crystal & case & functional & remark & result \\
\hline
clean (001) surface of C54-TiSi₂ & reaction C6H9* + H2O → hexyne + OH* at a full inhibitor layer of 3-hexyne (bound by hexyne → C6H9* + H*; 2.6 per nm²), 1.57 nm² slab cell, gas phase at 10 Pa & transition-state theory on rev-vdW-DF2//r2SCAN+rVV10 & r2SCAN+rVV10 missed its lab check on layers' densities and losses; the slab has a lower form; with estimated vibrations & log10 of the site-normalised net rate (s⁻¹) at 150 °C, parallel reactions not considered -4.4; log10 of the site-normalised net rate (s⁻¹) at 250 °C, parallel reactions not considered -1.4; log10 of the site-normalised net rate (s⁻¹) at 350 °C, parallel reactions not considered -0.1; log10 of the site-normalised net rate (s⁻¹) at 450 °C, parallel reactions not considered 0.2 \\
bare W(110) & reaction SiH2(NEt2)2 → SiH(NEt2)2* + H* (SiH2(NEt2)2 = bis(diethylamino)silane) at a full inhibitor layer of aniline (bound by aniline → C6H6N* + ½ H2; 2.7 per nm²), 1.48 nm² cell & rev-vdW-DF2//r2SCAN+rVV10 & not checked against measurements & reaction energy with the products still adsorbed, referenced to the separated reactants -0.47 eV \\